First-principles data

Calculations on KAg2PSe4 in I-42m (on the lattice of KAg2PS4) with DFT-HSE06 yield a calculated min. direct gap of 1.862 eV.